low-density amorphous InGaZnO4 (mass density 5.24 g/cm³) containing an O_i defect (at a site where it rests at charge 0 as a peroxide ion, with O bonded to Ga at 1.93 Å, Zn at 2.25 Å, In at 2.48 Å, and O bonded to Zn at 2.11 Å, In at 2.15 Å, Zn at 2.38 Å) was studied in HISS (remark: a learned potential made the glass; not checked against measurements, and a related check on crystals missed; one site in one model), where its transition level (-2/0) below Ec equals 1.57 eV and its transition level (-2/0) above Ev equals 1.98 eV.